[GGA-PBE] RuBa2Cl6 [Fm-3m]: formation energy = -1.81 eV per atom
[r²SCAN] NaCa2N6 [Immm]: site magnetic moment (max.) = 0.20 μ_B, J_s = 0.00 T, abs((N_↑ − N_↓)/(N_↑ + N_↓)) at E_F = 0.0 %, energy of the lowest non-ferromagnetic order relative to the ferromagnetic state = -24 meV per magnetic atom
[r²SCAN] BiZn4KAs2 [R-3m]: calculated density = 5.69 g/cc, decomposition energy (negative if stable) = 47 meV/atom, E_coh = 2.11 eV per atom, N(E_F) = 0.127 per eV per atom
[r²SCAN+U] ReTiRa2O6 [Cmm2]: formation energy = -2.79 eV per atom
[GGA-PBE] Bi4Al2Sr3 [C2/c]: calculated band gap = 0.08 eV
[HSE] PtCs4CN2 [C2/m]: calculated band gap = 2.33 eV
[r²SCANh] AuRbO2 [Pmn2_1]: net magnetization = 0.00 μ_B/atom
[r²SCAN] Cu3MnFeS4 [I-42m]: site magnetic moment (max.) = 4.06 μ_B, energy of the lowest non-ferromagnetic order relative to the ferromagnetic state = -223 meV per magnetic atom
[r²SCAN+rVV10] PbCdIn2Te4 [I222]: formation energy = -0.37 eV per atom
[r²SCAN] ZnNi(CN)2 [C2/c]: formation energy = 0.18 eV per atom
[r²SCAN+rVV10] Cd4CsAs3 [R-3m]: calculated band gap = 0.00 eV
[r²SCAN] NaSiBO4 [P6_3]: formation energy = -2.70 eV per atom